Simulation summary

formula	space group	system	theory	remark	result
hydrogenated amorphous silicon carbide (SiC:H) with 42% H (modelled as Si40C44H60)	-	reaction Si-Si + H2S → Si-SH + H-Si of one molecule with one Si-Si bond, at one 2.39 Å bond picked for a low product, with the attacked Si bonded to 2 C and 2 Si, and the leaving Si to 1 H, 2 C and 1 Si at angles of 98°, 116° and 116° to the bond	r2SCAN+rVV10	not checked against measurements; the glass is a bond-switching model	energy of the molecule beside the bond before it reacts (relative to the free gas and the empty glass) 0.32 eV
amorphous phase of In-Ga-Zn-O with 5:1:6 cation stoichiometry	-	O atom (neighbours Zn at 1.94 Å (which has 3 O), Zn at 1.98 Å (4 O), Zn at 1.98 Å (4 O), In at 2.16 Å (5 O); 3.17 Å from the defect) at an O vacancy (charge +2; the missing O was bonded to 1 In and 2 Zn; nearest metals In at 2.2 Å, Zn at 2.7 Å, Zn at 2.8 Å, Zn at 2.8 Å and Zn at 3.0 Å)	HSE06 on r2SCAN geometries	such values missed their lab check; a learned potential made the glass; includes a lasting rearrangement of the glass; the sign means little, as η is near 1	quadrupole coupling C_Q of ¹⁷O -2.48 MHz; field-gradient asymmetry η 0.98
amorphous In-Ga mixed oxide with a molar In-to-Ga ratio of 2:1	-	Ga atom (neighbours O at 1.88, 1.89, 1.91, 1.92 and 2.15 Å; nearest metal Ga at 2.96 Å), defect-free, melt-quenched sample 7	r2SCAN ΔSCF	not checked against measurements; a learned potential made the glass	core-level Ga 2p binding-energy shift (relative to its element's mean in the defect-free film) -0.44 eV
hydroxylated wurtzite ZnO(0001) (5.6 bridging OH/nm²)	-	surface Zn atom (bonded to 4 O; 1.4 Å below the adsorbate-free surface's top heavy atom) beside the adsorbed product of the step O-ZnEt* + OH → O-Zn(OH)* + Et (earlier: ZnEt2 binds at O-H and loses Et as C2H6), adsorbed at a surface density of 0.92 × 10¹⁴ per cm²	HSE06 ΔSCF on r2SCAN+rVV10 geometries	its lab check passed, but had no case like this; the slab has an unscreened polarization field; the slab's own field lowers the top's lines by roughly 0.2 eV against the substrate's; its calibration, in a metal, may not carry over; the product may have lower forms	core-level Zn 2p3/2 binding energy (from the vacuum level of the adsorbate-free surface, calibrated to one measured line) 1024.84 eV
V2AlC (vanadium aluminum carbide)	P63/mmc	magnesium incorporated on the vanadium sublattice (Mg_V)	r2SCAN meta-GGA	-	magnetic moment of Mg 0 μB; relaxation volume 5.5 Å³; shortest Mg-C distance 2.15 Å; shortest Mg-Al distance 2.72 Å
transition state of the gas-phase ligand exchange SiH(N(CH3)2)3 + Zn(C2H5)2 → Si(CH2CH3)(N(CH3)2)3 + ZnH(C2H5)	-	via the spin-singlet route	ωB97X-D3(BJ)	-	Zn-H distance (forming bond) 1.95 Å; Zn-H Mayer bond order (forming bond) 0.26
N on O's site near the interface of SiO2 on Si(001)	-	0.5 Å into the amorphous SiO2 from interface 2, at a site bonded to 2 Si, Fermi level at the VBM of Si, against N2 molecules and O2 molecules	HSE06 hybrid DFT	one site in one model; includes a wider rearrangement of the stack; not checked against measurements	formation energy (charge +1) 5.36 eV
the reaction Al(C2H5)3* → Al(C2H5)2* + C2H5* on Al-terminated θ-CuAl2(001) precovered with 2.2 Me-amd per nm²	-	1.83 nm² cell, Me-amd: N,N'-dimethylacetamidinate	harmonic transition-state theory on r2SCAN+rVV10//rev-vdW-DF2	the same calculation in rev-vdW-DF2 missed its lab check on clean surfaces' barriers; the layer has a lower arrangement that the search missed; the barrier may be too high, as the path starts above the reactants' lowest state; the saddle has no imaginary mode on a rigid slab; the layer rearranges into a higher form than its reference, and a lower one may exist; may be too fast, as any rise to the separated fragments isn't counted	log10 of the reaction probability per collision from the gas (300 °C, if the layer doesn't block it) -0.2
Si46N32C26H28 model of a-SiCN:H at 21 at% H	-	reaction Si-H + HCl → Si-Cl + H2 of one molecule with one Si-H bond, average of 3 typical bonds	PBE0-D3(BJ) on r2SCAN+rVV10 geometries	barely checked against measurements; the glass is a bond-switching model; this glass's gap and easiest reactions may be those of defects; probably about 0.2 eV too low, to judge by coupled cluster on molecules; many such bonds gave no path	transition-state energy (relative to the free gas and the empty glass) 1.14 eV; activation barrier (from the molecule's lowest state beside the bond) 0.90 eV
fluorinated monoclinic HfO2(001) surface with 7.6 bridging F atoms per nm²	-	surface O atom (bonded to 2 Hf, and to Si of the adsorbate; 0.1 Å below the adsorbate-free surface's top heavy atom) beside reacted SiF4 (split into F3Si (on Hf and O) and F (on Hf)), adsorbed at a surface density of 0.95 × 10¹⁴ per cm²	PBEsol ΔSCF on r2SCAN+rVV10 geometries	its lab check passed, but had no case like this; one of several forms of this termination; the surface is metastable, as it has a lower form; other products may be lower	core-level O 1s binding energy (from the vacuum level of the adsorbate-free surface, calibrated to one measured line) 538.11 eV; core-level O 1s binding-energy shift (relative to the substrate's own line) 1.60 eV
hydroxylated α-Al2O3(1-102), with 4.1 terminal OH and 4.1 bridging OH per nm²	-	Cl atom (bonded to Al of the surface; accepting an H bond from O) of reacted HCl (split into Cl (on Al) and H (on O)), coverage 0.82 per nm²	r2SCAN ΔSCF on r2SCAN+rVV10 geometries	not checked against measurements; other products may be lower	core-level Cl 2p3/2 binding-energy shift (relative to Cl bonded to H in gaseous HCl) -3.93 eV; initial-state part of the Cl 2p3/2 shift (relative to Cl bonded to H in gaseous HCl) -1.83 eV; final-state (screening) part of the Cl 2p3/2 shift (relative to Cl bonded to H in gaseous HCl) -2.10 eV
wurtzite aluminum nitride	-	oxygen-zirconium pair (O_N–Zr_Al), charge 0, spin 1, about Cs symmetry, nucleus: Al with 4 N at 1.84 to 1.90 Å, 3.26 Å from the atom with the most spin, mean of 2 alike	HSE06 hybrid DFT	the ground state is unsure; the isotropic part lacks core polarization	isotropic ²⁷Al hyperfine coupling a 13.1 MHz; axial ²⁷Al hyperfine coupling b (A∥ = a + 2b) 0.87 MHz
InMe3 adsorbed on α-quartz SiO2(0001) with 9.7 F per nm²	-	molecularly adsorbed at 0.70 per nm²	r2SCAN+rVV10	-	net Bader charge on the adsorbate 0.04 e; vacuum level shift on adsorption -0.01 eV
antiparallel bilayer of CdI2-type ZnBr2 on HfSe2 with its upper layer shifted 5/6 of the cell's long diagonal from AbC CbA stacking	-	commensurate cell strained to a common lattice, A/B/C lettering from the lowest plane up, upper case for anions, AbC AcB at a shift of 1/3	r2SCAN+rVV10	not checked against measurements	energy relative to AbC AcB stacking 41.23 meV per unit cell; interlayer spacing between the facing atomic planes 3.568 Å; electrostatic potential step (vacuum above minus below) 81.6 mV
TiAl3 (titanium trialuminide)	I4/mmm	rhodium diffusion via vacancies, starting from an Rh_Al–V_Al pair, whose minimum-energy arrangement puts Rh on the Ti sublattice	PBEsol on r2SCAN geometries	the same calculation in r2SCAN missed its lab check	activation energy of diffusion at a fixed vacancy concentration 0.83 eV
the reaction AlH2(CH2CHCH2)* → AlH(CH2CHCH2)* + H* on Al-terminated Ni2Al3(10-11)	-	-	harmonic transition-state theory on optB88-vdW//rev-vdW-DF2	the same calculation in rev-vdW-DF2 missed its lab check on barriers; the barrier may be too low, as DFT didn't follow the whole path	log10 of the forward rate constant in s⁻¹ (200 °C) 8.6; log10 of the forward rate constant in s⁻¹ (300 °C) 9.5; log10 of the forward rate constant in s⁻¹ (400 °C) 10.1; log10 of the backward rate constant in s⁻¹ (300 °C, per site at unit coverages) 6.2; log10 of the reaction probability per collision from the gas (300 °C) 0.0
zinc-blende InP	F-43m	Hg on In's site, charge -1, atom: P with 3 In at 2.53 Å and 1 Hg at 2.54 Å, 2.5 Å from the defect	r2SCAN meta-GGA	-	Bader charge of P (ground state) -0.71 e; change in the Bader charge of P (from the perfect crystal) 0.11 e
ZrSiO4	I41/amd	F on O's site next to N on O's site, charge +1, spin 1/2, about Cs symmetry, nucleus: N with 1 Si at 1.74 Å and 2 Zr at 2.22 to 2.30 Å, part of the defect and with the most spin	HSE06 hybrid DFT	-	isotropic ¹⁴N hyperfine coupling a 23.1 MHz; axial ¹⁴N hyperfine coupling b (A∥ = a + 2b) 38.9 MHz; quadrupole coupling eQVzz/h of ¹⁴N 5.66 MHz; field-gradient asymmetry η 0.21; net spin on the atom (in its Voronoi cell) 0.873 electrons; net s spin on the atom (in its PAW sphere) 0.019 electrons
diamond (space group Fd-3m) doped with 3.12 at.% substitutional bismuth on carbon sites (5.5×10²¹ atoms/cm³)	-	neutral dopants in a periodic supercell, lattice constants fixed at the undoped r2SCAN values, -43m site symmetry	r2SCAN meta-GGA	not checked against measurements	mean nearest-neighbor distance of Bi 1.944 Å; displacement of Bi from the lattice site 0.00 Å; mean nearest-neighbor distance of the replaced atom in the undoped host 1.541 Å
a Si dangling bond (backed by two Si and one Ge) near the interface of HfO2/SiO2 on Si0.75Ge0.25(001) strained to Si	-	0.4 Å into the Si0.75Ge0.25 from interface 1, the upper (001) face of Si0.75Ge0.25 against SiO2, total charge 0, reaction: Si• + HCl → Si-Cl + H	LC-ωPBE + transition-state theory with a kT/h prefactor	one path at one site in one model; the released atom ends up bonded, not free; an end point may not be fully relaxed; not checked against measurements	log10 of the zero-point-corrected forward rate per second (at 125 °C) -6.8; log10 of the zero-point-corrected forward rate per second (at 400 °C) 1.5
CH3CH2CH2N(CH3)CH3* → CH3CHCH2N(CH3)CH3* + H* on the Ni/Si-terminated NiSi(010) surface (lattice parameters b < a < c)	-	-	harmonic transition-state theory on rev-vdW-DF2	this method missed its lab check on barriers	log10 of the forward rate constant in s⁻¹ (200 °C) 3.5; log10 of the forward rate constant in s⁻¹ (300 °C) 5.0; log10 of the forward rate constant in s⁻¹ (400 °C) 6.1; log10 of the backward rate constant in s⁻¹ (300 °C, per site at unit coverages) -0.4; log10 of the reaction probability per collision from the gas (300 °C) -2.5
H2O2 adsorbed on hydroxylated β-Ga2O3(010) with 5.8 terminal OH and 5.8 bridging OH per nm²	-	molecularly adsorbed at 0.73 per nm²	rev-vdW-DF2//r2SCAN+rVV10	not checked against measurements	adsorption energy (negative if bound) -1.00 eV
TaC (tantalum carbide)	Fm-3m	gallium incorporated on the tantalum sublattice (Ga_Ta)	PBEsol on r2SCAN geometries	not checked against measurements	solution energy (against bulk Ga and bulk Ta) 3.91 eV
4H-SiC(0001)–H (one H per topmost Si) after I substitution at 1.0 sites per nm²	-	simulation cell with a 0.98 nm² cross-section parallel to the surface	r2SCAN+rVV10	from a provisional projection; on the hexagonally stacked one of this polytype's two terraces	mean ICOHP of the intact back bonds to C before the modification (surface Si bonded to 1 I of the added atoms) -7.02 eV; mean ICOHP of the intact back bonds to C after the modification (surface Si bonded to 1 I of the added atoms) -7.13 eV